Calculated properties

[r2SCAN+SOC] BaAl2Si2 [I4/mmm], r2SCAN structure: resistivity–mean free path product for transport along a, constant-λ approximation = 37.8 ×10⁻¹⁶ Ω m², product of bulk resistivity and electron mean free path for current along c, with constant mean free path = 43.6 ×10⁻¹⁶ Ω m², ρ×λ figure of merit (constant mean free path, from the isotropic average of the conductivity tensor) = 39.5 ×10⁻¹⁶ Ω m²
[transition-state theory on optB88-vdW//r2SCAN+rVV10] SiO₂ (amorphous, Si-CH₃ surface density 4.1/nm²), reaction Ru(tmm)(CO)3 → Ru(tmm)(CO)2* + CO (Ru(tmm)(CO)3 = tricarbonyl(trimethylenemethane)ruthenium), 1.45 nm² cell, gas at 10 Pa (remark: not checked against measurements; may include the release of crowding strain; one patch of a glass that a learned potential made; the slab may have a lower form): E_a for desorption of the gaseous product (Arrhenius, 250 °C) = 0.22 eV, log10 k in s⁻¹ for the product desorption step at 250 °C = 11.5
[ωB97M-V//PBE0-D3(BJ)] gaseous Ni(iPrCp)2: ΔE(BS singlet − triplet) = 42.4 kJ mol⁻¹
[r2SCAN on r2SCAN+rVV10 geometries] clean TiN(100) slab, C atom (in C5H9O2; bonded to 4 C) of reacted tBuCOOH (split into C5H9O2 (on Ti) and H (on Ti)), coverage 0.86 per nm² (remark: other products may be lower; the hole is probably overscreened in this small cell; a charge-transfer final state, so the main line may lie higher): Bader charge of C with the core hole (hole charge included) = -0.98 e, adsorbate Bader electron gain in the core-hole state (overstates charge transfer) = 0.41
[DFT-LDA] an antiparallel bilayer of PtS2 in AbC AcB stacking, at -2% biaxial strain, sites lettered from the bottom, anions in capitals (remark: not checked against measurements): VBM relative to the vacuum level above = -5.808 eV, CBM energy referenced to the top-surface vacuum level = -4.839 eV
[B3LYP-D4/C-PCM] TS3 (aqueous Si–Ge cleavage by HF₂⁻, Si(SiH₃)₂(OH)-GeH₃ cluster model of SiGe), 3 further explicit waters, etchant at 1 mol/L, associative path; at this point: H transfer: Si-Ge bond distance (bond to the leaving group) = 4.159 angstrom, modulus of the imaginary frequency ω_i = 817 cm⁻¹
[r2SCAN+rVV10//rev-vdW-DF2] SiH3N(CH3)2 adsorbed on Si-terminated TiSi(210) (axes b < c < a) (remark: the same calculation in rev-vdW-DF2 missed its lab check on binding energies): adsorption free energy in the harmonic approximation at 200 °C and 10 Pa = -0.26 eV, adsorption free energy in the harmonic approximation at 300 °C and 10 Pa = 0.04 eV, adsorption free energy in the harmonic approximation at 400 °C and 10 Pa = 0.33 eV
[r2SCAN on HSE06 geometries] α-Al₂O₃ [No. 167], Mg–vacancy complex (Mg_Al–Vac_O), charge 0, spin 1/2, about C1 symmetry: total net spin on aluminum atoms = 0.51 electrons, total net spin on magnesium atoms = 0.17 electrons, total net spin on oxygen atoms = 0.32 electrons
[scalar-relativistic r2SCAN] isolated neutral Al–Ni diatomic system, lowest electronic state found: gap from the lowest to the next electron configuration found with the atoms 0.6 Å apart = 0.96 eV, gap from the lowest to the next electron configuration found with the atoms 0.8 Å apart = 0.94 eV, gap from the lowest to the next electron configuration found with the atoms 0.9 Å apart = 0.12 eV, gap from the lowest to the next electron configuration found with the atoms 1 Å apart = 0.09 eV, gap from the lowest to the next electron configuration found with the atoms 1.1 Å apart = 0.23 eV, gap from the lowest to the next electron configuration found with the atoms 1.2 Å apart = 0.55 eV
[ωB97M-V//ωB97X-D3(BJ)] gas-phase dissociative ionization e⁻ + SiHMe2Cl → SiHMeCl + CH3⁺ + 2 e⁻ (remark: not checked against measurements): thermochemical reaction threshold ΔE(0 K) = 13.74 eV
[ωB97X-D3(BJ)] gaseous AgCl(PMe3), name: chloro(trimethylphosphine)silver: ZPE = 3.172 eV
[CCSD(T)//ωB97X-D3(BJ)] the gas-phase dissociative ionization e⁻ + MoOCl3 → MoCl3⁺ + O + 2 e⁻ (remark: not checked against measurements; some of this molecule's thresholds have a large triples correction): thermochemical reaction threshold ΔE(0 K) = 15.13 eV
[r2SCAN+rVV10//rev-vdW-DF2] Ta(CH₃)₂(NH₃)Cl₂ adsorbed on the N termination of epsilon-TaN(101̄1) (remark: the same calculation in rev-vdW-DF2 missed its lab check): formation energy w.r.t. Ta(s) + CH₄(g) + HCl(g) + NH₃(g) + H₂(g) = -4.79 eV
[scalar-relativistic ωB97M-V] isolated neutral N–Cu diatomic system, lowest electronic state found, relative to the separate atoms (remark: not checked against measurements): interatomic potential at 0.9 Å = 40.35 eV, interatomic potential at 1 Å = 23.74 eV, interatomic potential at 1.1 Å = 13.27 eV, interatomic potential at 1.2 Å = 6.732 eV, interatomic potential at 1.3 Å = 2.748 eV, interatomic potential at 1.4 Å = 0.402 eV
[HSE06 hybrid DFT] polar orthorhombic (Pca21) ZrO₂ with Sc on 9.38% of the cation sites and V on 9.38% of the cation sites, stress-free, one quasi-random Zr26Sc3V3O64 cell, single domain, axis 1 the long one and 3 along the polarization as counted from fluorite (remark: not checked against measurements; functionals disagree widely): piezoelectric coefficient e33 = -0.57 C m⁻²
[r2SCAN meta-GGA] non-crystalline InGaZnO₄ formed by cooling at 3 kelvin per picosecond, O atom (bonded to 1 In and 2 Ga; 3.21 Å from the defect) at interstitial H (charge -1; as H on metal; nearest metals In at 1.9 Å, Zn at 1.9 Å, Zn at 2.5 Å, In at 3.2 Å and In at 3.3 Å) (remark: not checked against measurements; a learned potential made the glass; usually not the lowest form at this charge; includes a lasting rearrangement of the glass; without the cell's charged background, about 0.2 eV higher per unit of positive charge; with the core hole its sign may differ): initial-state O 1s binding energy relative to the average for oxygen in the defect-free film = -0.56 eV, O 1s BE shift (initial state only, same atom, defective minus pristine) = 0.01 eV
[HSE06 hybrid DFT] tetragonal BaTiO₃ [No. 99], substitutional Ge impurity at the Ba site (remark: the perfect host is probably unstable at 0 K; a charge may not be stable; the host's gap is unsure): (+2/+1) level relative to the valence band maximum = 1.81 eV, (+2/+1) level's depth below the conduction band minimum = 1.56 eV, (+1/0) level relative to the valence band maximum = 1.83 eV, (+1/0) level's depth below the conduction band minimum = 1.54 eV
[DFT (PBEsol)] AuCu3-type LuPt₃, r2SCAN structure: ballistic-limit conductance per cross-sectional area, current crossing the (001) plane = 0.693 ×10¹⁵ S/m², ballistic-limit conductance per cross-sectional area, current crossing the (110) plane = 0.708 ×10¹⁵ S/m², ballistic-limit conductance per cross-sectional area, current crossing the (111) plane = 0.741 ×10¹⁵ S/m²
[ωB97M-V/C-PCM//B3LYP-D4] aqueous cleavage of the Si-H bond of Si(AsH2)(SiH3)(OH)-H (a cluster model of silicon with arsenic) by F⁻, 3 further explicit waters, etchant at 1 mol/L, associative path (remark: this method missed its lab check): relative Gibbs energy of the pre-reactive complex (25 °C, separated reactants as zero) = 23.1 kJ mol⁻¹, activation free energy from the separated reactants to the first transition state (Si–F bond formation) at 25 °C = 32.6 kJ mol⁻¹, ΔG for forming the first intermediate, an adduct, from the separate reactants at 25 °C = 16.4 kJ mol⁻¹, ΔG‡(TS2) with respect to the separated reactants for Si–H bond scission at 25 °C = 79.7 kJ mol⁻¹, free energy of intermediate 2, with the bond cleaved and a new group on the centre, relative to the isolated reactants at 25 °C = 67.3 kJ mol⁻¹, free energy of the product complex with respect to the isolated reactants at 25 °C = -53.7 kJ mol⁻¹
[optB88-vdW//rev-vdW-DF2] Br-transfer step from adsorbed SiBr₃ to the Mo(110) surface, SiBr₃* → SiBr₂* + Br* (remark: the same calculation in rev-vdW-DF2 missed its lab check; the saddle is mainly another motion than the bond's breaking; further bonds break past the saddle): barrier height from the adsorbed reactant to the transition state = 0.05 eV
[DFT (PBEsol)] K/Ta co-substituted Sr₂TiO₄ (Ruddlesden-Popper phase, 1 K replacing Sr and 1 Ta replacing Ti in 4 f.u.), lowest arrangement found, stress-free, space group Pmm2, the ideal Ruddlesden-Popper cell's axes a ≤ b (remark: the same calculation in PBEsol on the r2SCAN+rVV10 structure missed its lab check): a-axis high-frequency permittivity ε_∞ = 4.89, b-axis optical permittivity = 4.89, cc component of the high-frequency dielectric tensor ε_∞ = 4.62
[r2SCAN meta-GGA] amorphous mixed oxide of indium, gallium and zinc in the atomic proportions 2:3:1, O atom (bonded to 2 In and 1 Ga; to 2 In, 1 Ga and 1 Zn without the defect; 3.23 Å from the defect) at an O vacancy holding one H (charge -1; as H on metal; the missing O was bonded to 2 In, 1 Ga and 1 Zn; nearest metals In at 1.5 Å, In at 1.8 Å, In at 2.6 Å, In at 2.8 Å and Ga at 3.4 Å) (remark: such values missed their lab check; a learned potential made the glass; metals trap two of the electrons, and in HSE06 such forms are almost never as stable as charge +1): ¹⁷O quadrupolar coupling constant C_Q = 4.16 MHz, asymmetry parameter η of the electric field gradient tensor = 0.72
[LDA on r2SCAN geometries] cadmium telluride CdTe [No. 216], 1/2[110](001) slip, between atomic planes 1.64 Å apart (remark: not checked against measurements): unstable stacking energy, atoms relaxed laterally as well as along the fault normal = 951 mJ/m²
[scalar-relativistic CCSD(T)] an isolated pair of neutral Be and Ni atoms, lowest electronic state found, relative to the separate atoms (remark: not checked against measurements): interatomic potential at 0.35 Å = 634.6 eV, interatomic potential at 0.4 Å = 450.7 eV, interatomic potential at 0.45 Å = 330.1 eV, interatomic potential at 0.5 Å = 245.7 eV, interatomic potential at 0.6 Å = 137.2 eV, interatomic potential at 0.7 Å = 76.81 eV